First-principles data

- 4-atom Mg cluster on the Al(111) surface, without surface reaction: RPBE (remark: the same calculation in r2SCAN+rVV10 missed its lab check) energy of the heaped or upright form less the flat-lying form 0.63 eV
- h-boron nitride [P63/mmc, hexagonal], complex of a boron-on-nitrogen antisite defect and silicon at the boron position (B_N–Si_B), at the measured lattice, charge 0, spin 1/2, about Cs symmetry, nucleus: B with 2 B at 1.61 Å and 1 Si at 1.76 Å, part of the defect and with the most spin: hybrid DFT (HSE06) quadrupole coupling eQVzz/h of ¹¹B 3.37 MHz, field-gradient asymmetry η 0.48, net spin on the atom (in its Voronoi cell) 0.484 electrons, net s spin on the atom (in its PAW sphere) 0.056 electrons, net p spin on the atom (in its PAW sphere) 0.205 electrons